compound, space group, theory, result
Hg2TeO4, C2/c, r2SCAN+rVV10, 5d-projected electron count per Hg site in the occupied bands 9.9; centre of gravity of the occupied Hg 5d states with respect to the top of the valence band -5.26 eV; 5s-projected electron count per Te site in the occupied bands 0.7; centre of gravity of the occupied Te 5s states with respect to the top of the valence band -10.25 eV; 5p-projected electron count per Te site in the occupied bands 1.3; centre of gravity of the occupied Te 5p states with respect to the top of the valence band -5.97 eV
SrRhZn4, Pmma, r²SCAN, 4d-projected electron count per Rh site in the occupied bands 9.0; barycentre of the filled part of the Rh 4d band referenced to the Fermi energy -2.42 eV; 3d-projected electron count per Zn site in the occupied bands 10; barycentre of the filled part of the Zn 3d band referenced to the Fermi energy -7.31 eV
Ag3Pd2Ca4, P-3m1, r²SCAN, 4d-projected electron count per Pd site in the occupied bands 9.7; barycentre of the filled part of the Pd 4d band referenced to the Fermi energy -2.79 eV; 4d-projected electron count per Ag site in the occupied bands 9.9; barycentre of the filled part of the Ag 4d band referenced to the Fermi energy -5.01 eV
IrBr3, C2/m, r2SCAN+rVV10, 5d-projected electron count per Ir site in the occupied bands 7.6; centre of gravity of the occupied Ir 5d states with respect to the top of the valence band -2.42 eV; 4p-projected electron count per Br site in the occupied bands 5.2; centre of gravity of the occupied Br 4p states with respect to the top of the valence band -3.41 eV
Cd2MnPuO6, R-3, r2SCAN+U, 5f-projected electron count per Pu site in the occupied bands 4.8; centre of gravity of the occupied Pu 5f states with respect to the top of the valence band -1.54 eV; 2p-projected electron count per O site in the occupied bands 4.9; centre of gravity of the occupied O 2p states with respect to the top of the valence band -3.00 eV
CaNiO5As, P2_12_12_1, r2SCAN+U, 3d-projected electron count per Ni site in the occupied bands 8.0; centre of gravity of the occupied Ni 3d states with respect to the top of the valence band -3.62 eV; 4s-projected electron count per As site in the occupied bands 0.5; centre of gravity of the occupied As 4s states with respect to the top of the valence band -9.49 eV; 4p-projected electron count per As site in the occupied bands 1.2; centre of gravity of the occupied As 4p states with respect to the top of the valence band -5.76 eV
C2H13B11KNO, C2/m, r2SCAN+rVV10, 2p-projected electron count per O site in the occupied bands 4.7; centre of gravity of the occupied O 2p states with respect to the top of the valence band -2.62 eV; 2p-projected electron count per N site in the occupied bands 3.9; centre of gravity of the occupied N 2p states with respect to the top of the valence band -5.29 eV; 1s-projected electron count per H site in the occupied bands 0.9; centre of gravity of the occupied H 1s states with respect to the top of the valence band -3.22 eV
Zn5Au3Sc2, Cmc2_1, r²SCAN, 3d-projected electron count per Sc site in the occupied bands 2.1; barycentre of the filled part of the Sc 3d band referenced to the Fermi energy -2.03 eV; 5d-projected electron count per Au site in the occupied bands 9.7; barycentre of the filled part of the Au 5d band referenced to the Fermi energy -5.28 eV; 3d-projected electron count per Zn site in the occupied bands 10; barycentre of the filled part of the Zn 3d band referenced to the Fermi energy -7.58 eV
PuLaCs2O6, Fm-3m, r2SCAN+U, 5p-projected electron count per Cs site in the occupied bands 5.9; centre of gravity of the occupied Cs 5p states with respect to the top of the valence band -6.24 eV; 5d-projected electron count per La site in the occupied bands 1.1; centre of gravity of the occupied La 5d states with respect to the top of the valence band -2.41 eV; 4f-projected electron count per La site in the occupied bands 0.2; centre of gravity of the occupied La 4f states with respect to the top of the valence band -1.35 eV
TiO2, C2/m, r²SCAN, 3d-projected electron count per Ti site in the occupied bands 1.9; centre of gravity of the occupied Ti 3d states with respect to the top of the valence band -3.42 eV; 2p-projected electron count per O site in the occupied bands 4.9; centre of gravity of the occupied O 2p states with respect to the top of the valence band -2.55 eV
Ga2Pd4MgSc, R-3m, r²SCAN, 3d-projected electron count per Sc site in the occupied bands 1.7; barycentre of the filled part of the Sc 3d band referenced to the Fermi energy -2.98 eV; 4d-projected electron count per Pd site in the occupied bands 9.4; barycentre of the filled part of the Pd 4d band referenced to the Fermi energy -3.55 eV; 4s-projected electron count per Ga site in the occupied bands 1.2; barycentre of the filled part of the Ga 4s band referenced to the Fermi energy -7.06 eV
GaCu2GdSr2O7, Ima2, r2SCAN+U, 5d-projected electron count per Gd site in the occupied bands 1.2; centre of gravity of the occupied Gd 5d states with respect to the top of the valence band -3.33 eV; 4f-projected electron count per Gd site in the occupied bands 7.1; centre of gravity of the occupied Gd 4f states with respect to the top of the valence band -2.98 eV; 3d-projected electron count per Cu site in the occupied bands 9.2; centre of gravity of the occupied Cu 3d states with respect to the top of the valence band -3.74 eV